First-principles data

We ran r2SCAN+rVV10 on the ligand transfer F* + SiCl2(CH3)2 → Cl* + SiFCl(CH3)2, which hands Cl to a top Y atom (originally bonded to 3 O and 3 F) on fluorinated bixbyite Y2O3(111), with 3.1 F per nm² (1.94 nm² cell) (remark: this method missed its lab check on barriers; the reagent may bind far more strongly at the surface's O) and found that its forward activation barrier starting from the adsorbed reactant is 1.06 eV and its overall barrier height with desorption, max(E_j − E_i) for state j after state i is 1.06 eV.
We ran B3LYP-D4/C-PCM with no outer waters on the aqueous [In(C6H5N3)2(H2O)4]³⁺ ion (octahedral, singlet, ligand bound by 2 ring N, protonated at ring N ×2; ligand, in any protonation state: benzotriazole) and found that its shortest bond length from In to the ligand's ring N is 2.211 Å, its longest bond length from In to the ligand's ring N is 2.217 Å, its d_min(In–OH2) is 2.219 angstrom and its longest In–O(aqua) distance is 2.226 angstrom.